{"formula": "TaMoN", "sg": "P4/nmm", "case": "electrons", "xc": "HSE06 + spin-orbit coupling", "thermopower at room temperature for a doping level of 1e+18 cm⁻³ [uV/K]": 2, "thermopower at room temperature for a doping level of 1e+19 cm⁻³ [uV/K]": 2, "thermopower at room temperature for a doping level of 1e+20 cm⁻³ [uV/K]": 2, "thermopower at room temperature for a doping level of 1e+21 cm⁻³ [uV/K]": 5}
{"formula": "RhSbP", "sg": "P21/c", "case": "electrons", "xc": "HSE06 + spin-orbit coupling", "maximum power factor divided by relaxation time at room temperature with a Seebeck coefficient magnitude of at least 100 μV/K [×10¹⁰ W/(m K² s)]": 22}
{"formula": "CaAlSiO₄F", "sg": "C2/c, monoclinic", "case": "600 K", "xc": "r²SCAN", "κL,a [W/m·K]": 4.3, "lattice thermal conductivity along the b axis [W/m·K]": 4.1, "κph ∥ c [W/m·K]": 3.2}
{"formula": "rhombohedral barium titanium oxide", "case": "holes", "xc": "r²SCAN + spin-orbit coupling", "thermopower at 900 K for a doping level of 1e+18 cm⁻³ [uV/K]": 859, "thermopower at 900 K for a doping level of 1e+19 cm⁻³ [uV/K]": 660, "thermopower at 900 K for a doping level of 1e+20 cm⁻³ [uV/K]": 462, "thermopower at 900 K for a doping level of 1e+21 cm⁻³ [uV/K]": 265}